With DFT-r2SCAN, we obtain for the Mn_Cu + N_i defect complex in copper dialuminide (space group I4/mcm) (θ phase, 96-atom host supercell) (remark: not checked against measurements; the functionals find different magnetic states; may not be converged with the k-mesh) a binding energy (of the most stable configuration found, positive if they attract) of 0.028 eV.

Calculations on the defect pair of aluminum and off-center chlorine, each replacing one ruthenium atom, in Ru (space group P6$_{3}$/mmc) (96-site supercell, pair separation 3.57 Å, lattice-site separation 3.79 Å, 2 common host neighbors, Cl coordinated by 3 Ru) with PBEsol on rescaled r2SCAN geometries (remark: the same calculation in r2SCAN missed its lab check on indium's pairs in Cu and Ag; may include binding to the vacancy beside Cl; the interaction reaches far, so further shells and periodic images may matter) yield a binding energy (positive if they attract) of -0.051 eV.

Calculations on one Br atom on free-standing monolayer h-BN with a four-atom hole (one N and its three neighbours) whose 6 rim atoms each carry one H with RPBE-D3(0) on r2SCAN+rVV10 geometries (remark: barely checked against measurements) yield a binding energy (at its deepest site, against the free atom, positive if bound) of 0.71 eV, an energy relative to ½ Br2 (at its deepest site) of 0.41 eV and an energy relative to an adatom on the pristine sheet (at its deepest site) of -0.23 eV.

With DFT-r2SCAN, we obtain for the Mn_Al–Mn_Al defect pair in ruthenium aluminide (space group Pm-3m) (CsCl structure, 108-atom host supercell) (remark: not checked against measurements; the lone Mn would take another site where the host is poor in Ru) a binding energy (of the most stable configuration found, positive if they attract) of -0.004 eV.